Computed values

ordered YAs₀.₅Sb₀.₅ in No. 166 / HSE06 (remark: doubtful: it includes the strain energy of another functional's geometry) / energy of formation: -1.59 eV/atom
K₂LaO₆Ru in No. 225 / BEEF-vdW / lowest optical phonon at the zone centre (negative if imaginary): 59.36 cm⁻¹
CoO₄Pt in No. 109, ferromagnetic / rMS-RPBEl (remark: doubtful: it includes the strain energy of another functional's geometry) / energy of formation: -0.55 eV/atom
Hg₂NaSb₂Tl in No. 164 / vdW-DF2 / lowest optical phonon at the zone centre (negative if imaginary): 15.55 cm⁻¹
Cl₄PbRb₂ in No. 12 / r2SCAN / mean distance from the Cl site to its first shell of neighbours: 2.901 Å
Ac₂O₄Zn in No. 139, +0.5% biaxial strain parallel to (001) / MACE-MPA-0+D3(BJ) (machine-learned potential) / energy relative to the unstrained cell: 0.572 meV/atom / mean in-plane stress, positive in tension: 1.215 GPa
K2NiF4-type Ca₂GeO₄, +1.5% biaxial strain parallel to (100) / HSE06 / theoretical band gap: 4.88 eV
zircon LuO₄V, +3% biaxial strain parallel to (001) / AM05 / mean electron mass: 1.08 m_e
Mn3Fe7Co2Pd2 in P4mm / SevenNet-l3i5 (machine-learned potential) / shear modulus (Hill average): 76.76 GPa / Young's modulus (Hill average): 208.7 GPa / elastic constant C11: 330.0 GPa / elastic constant C12: 156.6 GPa / elastic constant C13: 233.6 GPa / elastic constant C33: 374.1 GPa
Cs2InCrCl6 in Fm-3m / PET-OMat-S (machine-learned potential) (remark: not the ground state) / bulk modulus: 19 GPa
Au₄MgP₂ in No. 136 / r²SCAN-L / density of states within about 0.4 eV of the Fermi level: 0.174 states/eV per atom
Ag₃NbSeTe₃ in No. 160 / MACE-MPA-0+D3(BJ) (machine-learned potential) / elastic constant C44: 13.56 GPa / Poisson's ratio (Hill average): 0.301 / longitudinal speed of sound in a polycrystal: 2.659 km/s / transverse speed of sound in a polycrystal: 1.420 km/s / elastic Debye temperature: 151.2 K